First-principles data

With PET-MAD-S 1.6 (machine-learned potential), we obtain for Ca3Au2Zn2Sb4 (P-3m1) a bulk modulus B of 50 GPa.
Calculations on Pd6CuAu (P2/m) with EAM (force field) (remark: without LO-TO splitting) yield an ω_max(Γ) of 213 cm⁻¹.
Calculations on AuI5Na4 (No. 166) with r2SCAN yield an effective mass of electrons of 0.74 m₀.
With PET-OMat-S (machine-learned potential), we obtain for Cu5Ni3 (No. 99) (+1% uniaxial deformation along [110]) an E_strain of 0.601 meV atom⁻¹ and an axial stress under uniaxial loading (tensile positive) of 1.639 GPa.
With GW (G0W0@r2SCAN), we obtain for C8H18N2O4 (No. 12) (at 2 gigapascals) a theoretical bandgap energy of 8.05 eV.
With PBEsol, we obtain for a 2D form of FIPb (uniaxial strain of +1% in the sheet plane, transverse to the shortest primitive vector) (remark: without LO-TO splitting) an ω_max(Γ) of 328 cm⁻¹.
With WC, we obtain for ordered Mg0.25Zn0.75HfN2 (No. 5) a theoretical minimum direct band gap of 2.443 eV.
With r2SCAN, we obtain for Ag2Cd6Ga (No. 164) a density of 8.829 g/cc, a mean NN distance of 2.865 Å, a cell parameter a of 4.881 Å, a c-axis length of 8.749 Å and a ⟨dNN⟩ (Cd site, 14-fold coordination) of 3.169 Å.
Experimentally, unstrained As2SiZn (I-42d) has a smallest direct gap of 2.12 eV (300 K, reflectance spectra). With HSE06, we obtain for chalcopyrite As2SiZn (+2.4% uniaxial deformation along [001]) a theoretical minimum direct band gap of 2.033 eV, a hole effective mass mh* harmonically averaged over directions of 0.193 m₀, an E_strain of 3.159 meV atom⁻¹ and an axial stress under uniaxial loading (tensile positive) of 2.073 GPa.
With MEAM (force field), we obtain for AlN (No. 225) (-3% uniaxial deformation along [110]) an E_strain of 13.93 meV atom⁻¹ and an axial stress under uniaxial loading (tensile positive) of -17.95 GPa.
Calculations on ScInTe3 (Cmc21) (-3% uniaxial strain along [100]) with HSE06+D3 yield a mean atomic volume of 32.8 A^3/atom.
With PET-OMat-S (machine-learned potential), we obtain for Hf2NiCu3AlGa (P3m1) (+1.5% biaxial strain in the (0001) plane) an E_strain of 5.346 meV atom⁻¹ and an average in-plane stress (tensile positive) of 3.769 GPa.